{"formula": "methylated silica glass (SiCOH) with three Si atoms for every two methyl groups (simulation cell Si27C18O45H54)", "case": "one Ne atom, at the migration bottleneck of one glass model, centred 1.91 Å from the nearest atom before gas insertion, tightest contact 2.45 Å from guest Ne to host H", "xc": "rev-vdW-DF2 on r2SCAN+rVV10 geometries", "remark": "not checked against measurements; the glass is a bond-switching model; a lower path may be missing", "permeation activation energy EP (maximum along the most favorable pathway through the glass, measured from the free gas) [eV]": 0.03, "energy barrier for diffusion along the easiest path through the glass (highest point minus lowest-energy site) [eV]": 0.14}
{"formula": "carbon-bridged OSG (SiCOH) with bridging CH2:O = 1:3 (model Si32C16O48H32)", "case": "one N2 molecule, bottleneck in one cell, ring of 9 Si + 3 C + 6 O, center 0.67 Å from the closest atom of the pristine glass, closest contact d(N–H) = 2.25 Å", "xc": "r2SCAN+rVV10", "remark": "not checked against measurements; the glass is a bond-switching model", "permeation activation energy EP (maximum along the most favorable pathway through the glass, measured from the free gas) [eV]": 1.06, "energy barrier for diffusion along the easiest path through the glass (highest point minus lowest-energy site) [eV]": 1.33, "permeation-barrier zero-point correction ΔE_ZPE [eV]": 0.05}
{"formula": "amorphous Ga2O3", "case": "one H2 molecule, at one cell's bottleneck, in a ring of 5 Ga and 5 O atoms, centred 1.58 Å from the nearest atom of the undisturbed glass, closest contact H to O 1.95 Å", "xc": "r2SCAN on r2SCAN+rVV10 geometries", "remark": "not checked against measurements; a learned potential made the glass; bonds of the glass change; for the intact gas, which may also react with the glass", "permeation activation energy EP (maximum along the most favorable pathway through the glass, measured from the free gas) [eV]": 1.90, "energy barrier for diffusion along the easiest path through the glass (highest point minus lowest-energy site) [eV]": 1.90}
{"formula": "Si36O75H6 model of amorphous SiO2 with a 1:6 OH-to-Si ratio", "case": "one CO2 molecule, at the migration bottleneck of one glass model, centred 2.14 Å from the nearest atom before gas insertion, tightest contact 1.83 Å from guest O to host H", "xc": "r2SCAN+rVV10", "remark": "not checked against measurements; the glass is a bond-switching model; a lower path may be missing", "permeation activation energy EP (maximum along the most favorable pathway through the glass, measured from the free gas) [eV]": 0.19, "energy barrier for diffusion along the easiest path through the glass (highest point minus lowest-energy site) [eV]": 0.79, "permeation-barrier zero-point correction ΔE_ZPE [eV]": 0.04}
{"formula": "borophosphosilicate glass (BPSG) with 3 B and 2 P atoms per 14 Si atoms (Si28B6P4O75 cell)", "case": "one He atom, at one cell's bottleneck, in a ring of 5 Si, 1 B, 1 P and 7 O atoms, centred 2.23 Å from the nearest atom of the undisturbed glass, closest contact He to B 2.41 Å", "xc": "PBE0-D3(BJ) on r2SCAN+rVV10 geometries", "remark": "not checked against measurements; the glass is a bond-switching model", "permeation activation energy EP (maximum along the most favorable pathway through the glass, measured from the free gas) [eV]": 0.16, "energy barrier for diffusion along the easiest path through the glass (highest point minus lowest-energy site) [eV]": 0.21}
{"formula": "amorphous Si-O-C network in which 9% of the atoms are C and none are H (model stoichiometry Si42C10O64)", "case": "one H2 molecule, single-cell bottleneck in a ring containing 12 silicon, 1 carbon and 11 oxygen atoms, center-to-nearest-atom distance 2.84 Å in the pristine glass, closest approach 2.49 Å between H and O", "xc": "PBE0-D3(BJ) on r2SCAN+rVV10 geometries", "remark": "not checked against measurements; the glass is a bond-switching model", "permeation activation energy EP (maximum along the most favorable pathway through the glass, measured from the free gas) [eV]": -0.09, "energy barrier for diffusion along the easiest path through the glass (highest point minus lowest-energy site) [eV]": 0.06}
{"formula": "a-SiO2", "case": "one Kr atom", "xc": "r2SCAN+rVV10", "remark": "not checked against measurements; a learned potential made the glass", "median percolation barrier for permeation through 5 glass cells, each measured from the free gas [eV]": 1.62, "ZPE-corrected permeation barrier (highest point on the lowest-barrier path through the glass, relative to the free gas, median of 5 cells) [eV]": 1.64, "median diffusion activation energy ED (5 cells, maximum along the most favourable pathway through the glass, measured from the most stable site) [eV]": 1.89, "median ZPE-corrected diffusion barrier over 5 cells, from the most stable site to the highest point of the easiest path through the amorphous network [eV]": 1.90}
{"formula": "amorphous Si4O5N2", "case": "one HCl molecule", "xc": "rev-vdW-DF2 on r2SCAN+rVV10 geometries", "remark": "not checked against measurements; a learned potential made the glass; for the intact gas, which may also react with the glass; in some cells a lower path may be missing, or the top is approximate, as no saddle converged", "median percolation barrier for permeation through 5 glass cells, each measured from the free gas [eV]": 2.69, "median diffusion activation energy ED (5 cells, maximum along the most favourable pathway through the glass, measured from the most stable site) [eV]": 2.80}
{"formula": "amorphous organosilicate dielectric (SiCOH) averaging 0.33 methyl groups per silicon atom (simulated as Si30C10O55H30)", "case": "one CO2 molecule, at the migration bottleneck of one glass model, centred 2.33 Å from the nearest atom before gas insertion, tightest contact 2.23 Å from guest O to host H", "xc": "rev-vdW-DF2 on r2SCAN+rVV10 geometries", "remark": "not checked against measurements; the glass is a bond-switching model", "permeation activation energy EP (maximum along the most favorable pathway through the glass, measured from the free gas) [eV]": -0.04, "energy barrier for diffusion along the easiest path through the glass (highest point minus lowest-energy site) [eV]": 0.28}
{"formula": "amorphous Si46N32C26H28 (SiCN:H, [H] = 21 at.%)", "case": "one HF molecule, at the bottleneck of one cell, ring of 9 Si, 4 C and 5 N atoms, centered 1.35 Å from the nearest atom of the unperturbed glass, shortest contact H–H 1.80 Å", "xc": "PBE0-D3(BJ) on r2SCAN+rVV10 geometries", "remark": "not checked against measurements; the glass is a bond-switching model; for the intact gas, which may also react with the glass", "permeation activation energy EP (maximum along the most favorable pathway through the glass, measured from the free gas) [eV]": 0.92, "energy barrier for diffusion along the easiest path through the glass (highest point minus lowest-energy site) [eV]": 1.58}
{"formula": "hydrogenated amorphous silicon nitride (SiN:H) with 20% H (modelled as Si44N62H26)", "case": "one Kr atom, at one cell's bottleneck, in a ring of 9 Si and 9 N atoms, centred 1.71 Å from the nearest atom of the undisturbed glass, closest contact Kr to H 2.30 Å", "xc": "r2SCAN+rVV10", "remark": "not checked against measurements; the glass is a bond-switching model", "permeation activation energy EP (maximum along the most favorable pathway through the glass, measured from the free gas) [eV]": 2.18, "energy barrier for diffusion along the easiest path through the glass (highest point minus lowest-energy site) [eV]": 2.57, "permeation-barrier zero-point correction ΔE_ZPE [eV]": 0.02}
{"formula": "OSG (SiCOH) with one methyl group per Si atom (modeled as Si22C22O33H66)", "case": "one H2O molecule, one amorphous cell, at the diffusion path's bottleneck, nearest atom 1.9 Å from its center in the gas-free matrix, minimum penetrant–matrix distance H–H 1.97 Å", "xc": "r2SCAN on r2SCAN+rVV10 geometries", "remark": "not checked against measurements; the glass is a bond-switching model; a lower path may be missing", "permeation activation energy EP (maximum along the most favorable pathway through the glass, measured from the free gas) [eV]": -0.08, "energy barrier for diffusion along the easiest path through the glass (highest point minus lowest-energy site) [eV]": 0.34}
{"formula": "amorphous SiC:H with a hydrogen content of 42 at.% (simulation cell Si40C44H60)", "case": "one Ne atom, at the migration bottleneck of one glass model, centred 1.71 Å from the nearest atom before gas insertion, tightest contact 1.93 Å from guest Ne to host H", "xc": "PBE0-D3(BJ) on r2SCAN+rVV10 geometries", "remark": "not checked against measurements; the glass is a bond-switching model", "permeation activation energy EP (maximum along the most favorable pathway through the glass, measured from the free gas) [eV]": 0.51, "energy barrier for diffusion along the easiest path through the glass (highest point minus lowest-energy site) [eV]": 0.52}
{"formula": "hydrogenated amorphous silicon carbonitride (SiCN:H) with 39% H (modelled as Si36N22C28H54)", "case": "one CH4 molecule, at one cell's bottleneck, centred 1.97 Å from the nearest atom of the undisturbed glass, closest contact H to H 1.91 Å", "xc": "rev-vdW-DF2 on r2SCAN+rVV10 geometries", "remark": "not checked against measurements; the glass is a bond-switching model; one of the path's saddles is unconfirmed, so the barrier may be too low", "permeation activation energy EP (maximum along the most favorable pathway through the glass, measured from the free gas) [eV]": 0.76, "energy barrier for diffusion along the easiest path through the glass (highest point minus lowest-energy site) [eV]": 0.91}
{"formula": "hydrogenated amorphous carbon (a-C:H) with 36% H (modelled as C96H54)", "case": "one CH4 molecule, at one cell's bottleneck, centred 1.8 Å from the nearest atom of the undisturbed glass, closest contact H to H 1.66 Å", "xc": "PBE0-D3(BJ) on r2SCAN+rVV10 geometries", "remark": "not checked against measurements; the glass is a bond-switching model; a lower path may be missing", "permeation activation energy EP (maximum along the most favorable pathway through the glass, measured from the free gas) [eV]": 1.70, "energy barrier for diffusion along the easiest path through the glass (highest point minus lowest-energy site) [eV]": 1.99}
{"formula": "amorphous Al2O3", "case": "one N2 molecule, at one cell's bottleneck, centred 0.73 Å from the nearest atom of the undisturbed glass, closest contact N to O 1.95 Å", "xc": "PBE0-D3(BJ) on r2SCAN+rVV10 geometries", "remark": "not checked against measurements; a learned potential made the glass; bonds of the glass change; for the intact gas, which may also react with the glass; the gas is partly an ion, which semilocal DFT favours; one of the path's saddles is unconfirmed, so the barrier may be too low; a lower path may be missing", "permeation activation energy EP (maximum along the most favorable pathway through the glass, measured from the free gas) [eV]": 5.05, "energy barrier for diffusion along the easiest path through the glass (highest point minus lowest-energy site) [eV]": 4.37}
{"formula": "a-AlN", "case": "one Ne atom, at the bottleneck found in one amorphous cell, encircled by 4 Al and 4 N atoms, centered 1.68 Å from the closest unperturbed network atom, Ne and Al making the closest contact at 2.04 Å", "xc": "r2SCAN on r2SCAN+rVV10 geometries", "remark": "not checked against measurements; a learned potential made the glass; bonds of the glass change", "permeation activation energy EP (maximum along the most favorable pathway through the glass, measured from the free gas) [eV]": 4.02, "energy barrier for diffusion along the easiest path through the glass (highest point minus lowest-energy site) [eV]": 2.72}
{"formula": "a-HfSiO4", "case": "one He atom, single-cell bottleneck in a ring containing 2 hafnium, 4 silicon and 6 oxygen atoms, center-to-nearest-atom distance 1.93 Å in the pristine glass, closest approach 2.18 Å between He and O", "xc": "rev-vdW-DF2 on r2SCAN+rVV10 geometries", "remark": "not checked against measurements; a learned potential made the glass", "permeation activation energy EP (maximum along the most favorable pathway through the glass, measured from the free gas) [eV]": 0.55, "energy barrier for diffusion along the easiest path through the glass (highest point minus lowest-energy site) [eV]": 0.58}
{"formula": "fluorosilicate glass (SiOF) with 7% F (modelled as Si36F8O68)", "case": "one He atom, at one cell's bottleneck, in a ring of 7 Si and 7 O atoms, centred 2.1 Å from the nearest atom of the undisturbed glass, closest contact He to O 2.37 Å", "xc": "r2SCAN+rVV10", "remark": "not checked against measurements; the glass is a bond-switching model", "permeation activation energy EP (maximum along the most favorable pathway through the glass, measured from the free gas) [eV]": 0.17, "energy barrier for diffusion along the easiest path through the glass (highest point minus lowest-energy site) [eV]": 0.22, "permeation-barrier zero-point correction ΔE_ZPE [eV]": 0.04}
{"formula": "a-Si3N4", "case": "one He atom, closest guest–host pair He···N at 2.04 Å, in one cell's bottleneck, bounded by a ring of 4 Si plus 4 N and centred 1.39 Å from the nearest atom of the glass without the guest", "xc": "r2SCAN on r2SCAN+rVV10 geometries", "remark": "not checked against measurements; a learned potential made the glass", "permeation activation energy EP (maximum along the most favorable pathway through the glass, measured from the free gas) [eV]": 2.25, "energy barrier for diffusion along the easiest path through the glass (highest point minus lowest-energy site) [eV]": 2.08}
{"formula": "glassy phosphosilicate network of composition Si32P4O74 with 0.125 P atoms per Si", "case": "one N2 molecule, single-cell bottleneck in a ring containing 6 silicon, 1 phosphorus and 7 oxygen atoms, center-to-nearest-atom distance 1.99 Å in the pristine glass, closest approach 2.55 Å between N and O", "xc": "r2SCAN+rVV10", "remark": "not checked against measurements; the glass is a bond-switching model", "permeation activation energy EP (maximum along the most favorable pathway through the glass, measured from the free gas) [eV]": 1.16, "energy barrier for diffusion along the easiest path through the glass (highest point minus lowest-energy site) [eV]": 1.43, "permeation-barrier zero-point correction ΔE_ZPE [eV]": 0.05}